r2SCAN+rVV10 run on amorphous Si57La32Y11 oxynitride with 19% N (remark: a learned potential made the glass) finished: material density = 4.330 g/cm^3, Young's modulus (Y) = 91.0 GPa, average cation coordination = 5.23, average bond length = 2.131 angstrom, ΔE_form = -2.98 eV atom⁻¹
r2SCAN+rVV10 run on amorphous Ge0.41Ti0.27Nb0.26Al0.06O2.1 (remark: a learned potential made the glass) finished: material density = 3.919 g/cm^3, Young's modulus (Y) = 68.6 GPa, average cation coordination = 4.74, average bond length = 1.846 angstrom, ΔE_form = -2.51 eV atom⁻¹
r2SCAN+rVV10 run on amorphous Hf51Al23Sc18Zr8 oxide (remark: a learned potential made the glass) finished: material density = 7.089 g/cm^3, Young's modulus (Y) = 150 GPa, average cation coordination = 5.90, average bond length = 2.055 angstrom, ΔE_form = -3.63 eV atom⁻¹
a learned potential run on amorphous Te0.486Se0.274As0.24 finished: mass density ρm = 5.096 g/cm^3, number density n = 30.19 atoms/nm³, average coordination number Z = 2.35
a learned potential run on amorphous Al0.38La0.38Si0.24O1.62 finished: mass density ρm = 4.263 g/cm^3, number density n = 70.28 atoms/nm³, mean coordination of the cations = 5.285
r2SCAN+rVV10 run on amorphous Ge30In12S58 (remark: a learned potential made the glass) finished: material density = 3.659 g/cm^3, Young's modulus (Y) = 31.6 GPa, average atomic coordination = 2.94, average bond length = 2.377 angstrom, ΔE_form = -0.339 eV atom⁻¹
r2SCAN+rVV10 run on amorphous Ta0.79La0.21O2.29 (remark: a learned potential made the glass) finished: material density = 7.441 g/cm^3, Young's modulus (Y) = 86.7 GPa, average cation coordination = 6.07, average bond length = 2.108 angstrom, ΔE_form = -3.20 eV atom⁻¹
r2SCAN+rVV10 run on amorphous Te0.34Ge0.3As0.27Sb0.09 (remark: a learned potential made the glass) finished: material density = 5.377 g/cm^3, Young's modulus (Y) = 29.1 GPa, average atomic coordination = 3.00, average bond length = 2.621 angstrom, ΔE_form = 0.0727 eV atom⁻¹
r2SCAN+rVV10 run on amorphous Se0.39Ge0.37Si0.24 (remark: a learned potential made the glass) finished: material density = 4.187 g/cm^3, Young's modulus (Y) = 44.7 GPa, average atomic coordination = 3.22, average bond length = 2.408 angstrom, ΔE_form = -0.0865 eV atom⁻¹
r2SCAN+rVV10 run on amorphous Si0.26Te0.74O2 (remark: a learned potential made the glass) finished: material density = 4.842 g/cm^3, Young's modulus (Y) = 48.9 GPa, average cation coordination = 4.07, average bond length = 1.876 angstrom, ΔE_form = -1.56 eV atom⁻¹
r2SCAN+rVV10 run on amorphous Te0.53Si0.34Se0.13 (remark: a learned potential made the glass) finished: material density = 4.125 g/cm^3, Young's modulus (Y) = 14.9 GPa, average atomic coordination = 2.70, average bond length = 2.492 angstrom, ΔE_form = -0.0546 eV atom⁻¹
r2SCAN+rVV10 run on amorphous silicon zirconium oxynitride (Zr/(Si+Zr) = 0.07, N/(N+O) = 0.45) (remark: a learned potential made the glass) finished: material density = 2.954 g/cm^3, Young's modulus (Y) = 155 GPa, average cation coordination = 4.12, average bond length = 1.729 angstrom, ΔE_form = -2.05 eV atom⁻¹
r2SCAN+rVV10 run on amorphous Ge0.42Se0.31Te0.27 (remark: a learned potential made the glass) finished: material density = 5.006 g/cm^3, Young's modulus (Y) = 23.8 GPa, average atomic coordination = 2.85, average bond length = 2.554 angstrom, ΔE_form = -0.0621 eV atom⁻¹
r2SCAN+rVV10 run on amorphous hafnium yttrium oxynitride (Y/(Hf+Y) = 0.13, N/(N+O) = 0.23) (remark: a learned potential made the glass) finished: material density = 9.232 g/cm^3, Young's modulus (Y) = 158 GPa, average cation coordination = 6.16, average bond length = 2.152 angstrom, ΔE_form = -3.27 eV atom⁻¹
r2SCAN+rVV10 run on amorphous Y0.74Hf0.14Al0.12O1.57 (remark: a learned potential made the glass) finished: material density = 5.652 g/cm^3, Young's modulus (Y) = 126 GPa, average cation coordination = 6.10, average bond length = 2.224 angstrom, ΔE_form = -3.76 eV atom⁻¹
a learned potential run on amorphous Si0.9Ti0.1Ox finished: mass density ρm = 2.229 g/cm^3, number density n = 64.88 atoms/nm³, mean coordination of the cations = 4.015
r2SCAN+rVV10 run on amorphous In0.72Hf0.28O1.64 (remark: a learned potential made the glass) finished: material density = 7.708 g/cm^3, Young's modulus (Y) = 120 GPa, average cation coordination = 5.89, average bond length = 2.147 angstrom, ΔE_form = -2.39 eV atom⁻¹
r2SCAN+rVV10 run on amorphous Zr57Si43 oxynitride with 32% N (remark: a learned potential made the glass) finished: material density = 4.452 g/cm^3, Young's modulus (Y) = 134 GPa, average cation coordination = 5.24, average bond length = 2.003 angstrom, ΔE_form = -2.67 eV atom⁻¹
r2SCAN+rVV10 run on amorphous Ti0.55La0.26Te0.19O1.87 (remark: a learned potential made the glass) finished: material density = 5.035 g/cm^3, Young's modulus (Y) = 89.6 GPa, average cation coordination = 5.85, average bond length = 2.150 angstrom, ΔE_form = -3.04 eV atom⁻¹
r2SCAN+rVV10 run on amorphous silicon aluminum oxynitride (Al/(Si+Al) = 0.3, N/(N+O) = 0.63) (remark: a learned potential made the glass) finished: material density = 3.002 g/cm^3, Young's modulus (Y) = 204 GPa, average cation coordination = 4.07, average bond length = 1.755 angstrom, ΔE_form = -1.78 eV atom⁻¹
r2SCAN+rVV10 run on amorphous Sn0.6Ga0.25Zn0.15O1.72 (remark: a learned potential made the glass) finished: material density = 6.248 g/cm^3, Young's modulus (Y) = 121 GPa, average cation coordination = 5.48, average bond length = 2.030 angstrom, ΔE_form = -1.79 eV atom⁻¹
r2SCAN+rVV10 run on amorphous Si0.77Li0.23O1.66 (remark: a learned potential made the glass) finished: material density = 2.302 g/cm^3, Young's modulus (Y) = 70.9 GPa, average cation coordination = 3.92, average bond length = 1.705 angstrom, ΔE_form = -2.89 eV atom⁻¹
r2SCAN+rVV10 run on amorphous Si0.95Mg0.05O1.95 (remark: a learned potential made the glass) finished: material density = 2.243 g/cm^3, Young's modulus (Y) = 72.4 GPa, average cation coordination = 4.00, average bond length = 1.640 angstrom, ΔE_form = -2.97 eV atom⁻¹
r2SCAN+rVV10 run on amorphous aluminum zirconium hafnium yttrium oxynitride (Zr/(Al+Zr+Hf+Y) = 0.26, Hf/(Al+Zr+Hf+Y) = 0.22, Y/(Al+Zr+Hf+Y) = 0.05, N/(N+O) = 0.46) (remark: a learned potential made the glass) finished: material density = 5.648 g/cm^3, Young's modulus (Y) = 159 GPa, average cation coordination = 5.07, average bond length = 2.040 angstrom, ΔE_form = -2.52 eV atom⁻¹
r2SCAN run on W0.56Cu0.39P0.05 glass (remark: a learned potential made the glass) finished: material density = 14.90 g/cm^3, average atomic coordination = 12.4, average bond length = 2.731 angstrom, ΔE_form = 0.358 eV atom⁻¹
r2SCAN+rVV10 run on amorphous Ta0.67Hf0.33O2.33 (remark: a learned potential made the glass) finished: material density = 7.990 g/cm^3, Young's modulus (Y) = 101 GPa, average cation coordination = 5.93, average bond length = 2.019 angstrom, ΔE_form = -3.23 eV atom⁻¹
r2SCAN+rVV10 run on amorphous hafnium aluminum oxynitride (Al/(Hf+Al) = 0.16, N/(N+O) = 0.35) (remark: a learned potential made the glass) finished: material density = 9.199 g/cm^3, Young's modulus (Y) = 171 GPa, average cation coordination = 5.83, average bond length = 2.097 angstrom, ΔE_form = -2.90 eV atom⁻¹
r2SCAN+rVV10 run on amorphous Si0.81Al0.13B0.06O1.9 (remark: a learned potential made the glass) finished: material density = 2.214 g/cm^3, Young's modulus (Y) = 64.9 GPa, average cation coordination = 3.94, average bond length = 1.621 angstrom, ΔE_form = -2.96 eV atom⁻¹
r2SCAN+rVV10 run on amorphous In8Se92 (remark: a learned potential made the glass) finished: material density = 4.476 g/cm^3, Young's modulus (Y) = 14.7 GPa, average atomic coordination = 2.31, average bond length = 2.460 angstrom, ΔE_form = -0.0262 eV atom⁻¹
r2SCAN+rVV10 run on amorphous Zr53Mg47 oxynitride with 50% N (remark: a learned potential made the glass) finished: material density = 4.406 g/cm^3, Young's modulus (Y) = 119 GPa, average cation coordination = 4.90, average bond length = 2.104 angstrom, ΔE_form = -2.29 eV atom⁻¹
r2SCAN+rVV10 run on amorphous Ta0.48Hf0.29Mg0.23O2.01 (remark: a learned potential made the glass) finished: material density = 7.716 g/cm^3, Young's modulus (Y) = 117 GPa, average cation coordination = 5.79, average bond length = 2.030 angstrom, ΔE_form = -3.23 eV atom⁻¹
r2SCAN+rVV10 run on amorphous Ti0.5La0.41Zr0.09O1.79 (remark: a learned potential made the glass) finished: material density = 5.143 g/cm^3, Young's modulus (Y) = 99.5 GPa, average cation coordination = 6.33, average bond length = 2.226 angstrom, ΔE_form = -3.58 eV atom⁻¹